When Mo$_{3}$Nb$_{12}$W (space group I4/mmm, no. 139) is calculated with SevenNet-l3i5 (machine-learned potential), the transverse speed of sound in a polycrystal is 1.628 km/s and the elastic Debye temperature is 211.4 K.
We ran r²SCAN+SOC on Ge replacing Si ($\mathrm{Ge_{Si}}$) (next to 6 Ti) in C$_{4}$Si$_{2}$Ti$_{5}$W (space group P3m1, no. 156) (1/8 substitution) and found that its density of states within about 0.4 eV of the Fermi level is 0.295 states/eV per atom.
When AgCu$_{5}$Pd$_{2}$ (space group I4/mmm, no. 139) is calculated with DFT (r2SCAN), the lattice constant a is 5.433 Å and the lattice constant c is 7.111 Å.
When the (010) surface of SrCa3Zn (space group Cm) (8.2 Å film) is calculated with AM05, the work function is 1.3 eV.